First-principles data

La2MgSnO6 (space group P21/c)
functional: r2SCAN
mean atoms-in-molecules (AIM) charge on La: 2.15 e
mean atoms-in-molecules (AIM) charge on Mg: 1.76 e
mean atoms-in-molecules (AIM) charge on Sn: 2.52 e
mean atoms-in-molecules (AIM) charge on O: -1.43 e

CaCu4As2 (space group R-3m)
functional: r2SCAN
mean atoms-in-molecules (AIM) charge on Ca: 1.41 e
mean atoms-in-molecules (AIM) charge on Cu: 0.12 e
mean atoms-in-molecules (AIM) charge on As: -0.94 e

CeCr2Si2C (space group P4/mmm)
functional: r2SCAN
mean atoms-in-molecules (AIM) charge on Ce: 1.50 e
mean atoms-in-molecules (AIM) charge on Cr: 0.79 e
mean atoms-in-molecules (AIM) charge on Si: -0.79 e
mean atoms-in-molecules (AIM) charge on C: -1.48 e

Ca2AuZn5 (space group Cmcm)
functional: r2SCAN
mean atoms-in-molecules (AIM) charge on Ca: 1.41 e
mean atoms-in-molecules (AIM) charge on Au: -1.34 e
mean atoms-in-molecules (AIM) charge on Zn: -0.30 e

AuZn15 (space group P-6m2)
functional: r2SCAN
mean atoms-in-molecules (AIM) charge on Au: -0.89 e
mean atoms-in-molecules (AIM) charge on Zn: 0.06 e

β-Y2NCl3
functional: r2SCAN
mean atoms-in-molecules (AIM) charge on Y: 2.08 e
mean atoms-in-molecules (AIM) charge on N: -1.85 e
mean atoms-in-molecules (AIM) charge on Cl: -0.77 e

IrGe2 (space group Cmce)
functional: r2SCAN
mean atoms-in-molecules (AIM) charge on Ir: -0.93 e
mean atoms-in-molecules (AIM) charge on Ge: 0.47 e

MoCoZn2 (space group P4mm)
functional: r2SCAN
mean atoms-in-molecules (AIM) charge on Mo: 0.35 e
mean atoms-in-molecules (AIM) charge on Co: -0.28 e
mean atoms-in-molecules (AIM) charge on Zn: -0.03 e

RbHg3Cl7 (space group C2/m)
functional: r²SCAN+rVV10
mean atoms-in-molecules (AIM) charge on Rb: 0.88 e
mean atoms-in-molecules (AIM) charge on Hg: 0.91 e
mean atoms-in-molecules (AIM) charge on Cl: -0.51 e

anti-Ruddlesden-Popper Ba4Sb2O (space group I4/mmm)
functional: r²SCAN+rVV10
mean atoms-in-molecules (AIM) charge on Ba: 1.32 e
mean atoms-in-molecules (AIM) charge on Sb: -1.91 e
mean atoms-in-molecules (AIM) charge on O: -1.48 e

BaMg2PtZn (space group I4mm)
functional: r2SCAN
mean atoms-in-molecules (AIM) charge on Ba: 1.20 e
mean atoms-in-molecules (AIM) charge on Mg: 1.33 e
mean atoms-in-molecules (AIM) charge on Pt: -2.53 e
mean atoms-in-molecules (AIM) charge on Zn: -1.34 e

YCuBC (space group P4/nmm)
functional: r2SCAN
mean atoms-in-molecules (AIM) charge on Y: 1.88 e
mean atoms-in-molecules (AIM) charge on Cu: 0.00 e
mean atoms-in-molecules (AIM) charge on B: 0.46 e
mean atoms-in-molecules (AIM) charge on C: -2.33 e